DFT results

According to mBEEF, monoclinic Ba4 I2 Pt1 Te1 (P2/m, #10) has a DOS near EF (about ±0.2 eV) of 0.609 states/eV per atom.
According to r²SCAN, orthorhombic Ca1 Pb2 Sr1 Te4 (Imma, #74) has a calculated band gap of 2.2 eV.
At the GGA-PBEsol level, a sheet of Ge2SeTe shows an a-axis lattice constant of 4.052 Å, a lattice parameter b of 4.200 Å, an average nearest-neighbor distance ⟨dNN⟩ of 2.597 Å, a thickness excluding van der Waals radii of 2.844 Å, a shortest Te nearest-neighbour distance of 2.721 Å and a maximum first-shell Te–neighbour separation r_max of 2.823 Å.
According to PET-MAD-S 1.6 (machine-learned potential), InGaAl8As4Bi6 (Pm) has a lowest Γ-point phonon frequency excluding acoustic modes (imaginary reported as negative) of 23.24 cm-1.
At the GGA-PBEsol level, an ultrathin sheet of Ge2 S3 Se1 shows an ionization potential of 5.8 eV.
According to MS-PBEl, monoclinic C2 Hf1 Mo3 N2 (C2/m, #12) (remark: doubtful: it includes the strain energy of another functional's geometry) has an E_form of -0.3 eV atom⁻¹.
At the DFT-LDA level, orthorhombic Al1 Ga1 N2 Zr6 (Amm2, #38) (remark: doubtful: it includes the strain energy of another functional's geometry) shows an E_form of -1.3 eV atom⁻¹.
According to Stillinger-Weber (force field), Hg2Zn3Se3Te2 (Cm) has a lowest Γ-point phonon frequency excluding acoustic modes (imaginary reported as negative) of 48.90 cm-1.
At the r2SCAN+D3(BJ) level, trigonal Pt5 S8 Se2 (P3̄m1, #164) (+3% [11̄00] uniaxial strain) shows a mean atomic volume of 19 Å³ per atom.
At the GGA-PBEsol level, hexagonal Al1 Ru3 Sn1 Y1 (P6̄m2, #187) shows a mean atomic volume of 18 Å³ per atom.
At the rMGGAC level, monoclinic O6 P4 S1 (P2₁/c, #14) shows a hole conductivity effective mass (directional harmonic mean) of 1.111 m_0.
At the r2SCAN-L level, trigonal Ag2 F6 Tc1 (P3̄m1, #164) (remark: doubtful: the average over energy may be far from the value at the Fermi level itself, and can even change the other way) shows a DOS near EF (about ±0.2 eV) of 1.650 states/eV per atom.
At the r²SCAN level, monoclinic N2 O1 Zr2 (C2/m, #12) (+2% (100) biaxial strain) (remark: doubtful) shows an energy relative to the unstrained structure of 10.08 meV per atom.
At the r²SCAN level, cubic Ge1 Sc4 Te3 (Pm3̄m, #221) shows a calculated band gap of 0.0 eV.
At the GGA-PBEsol level, cubic Ag7 Ir1 (Fm3̄m, #225) (in the IrPd₇ lattice) shows a VRH Poisson's ratio of 0.388, a longitudinal wave velocity of the polycrystalline aggregate of 5.017 km s⁻¹, a transverse sound velocity vt of the polycrystalline aggregate of 2.146 km s⁻¹ and a Debye characteristic temperature from elastic data of 296.5 K.
According to PBEsol+U, tetragonal Cl2 Cr1 F4 La1 (I4/mmm, #139) ((110)-layered antiferromagnetic order) has a maximum spin magnetic moment on a single atom of 2.880 μ_B.